{"compound": "bare Co(0001) surface", "system": "Cl atom (in ClHSi; bonded to Si) of reacted SiH3Cl (split into ClH2Si (on Co) and H (on Co)), coverage 1.19 per nm²", "method": "RPBE ΔSCF on r²SCAN+rVV10 geometries", "remark": "not checked against measurements; other products may be lower", "Cl 2p3/2 BE shift (after adding the work function of the surface without adsorbates, reference: Cl attached to Si in SiH₃Cl vapor) [eV]": -2.01}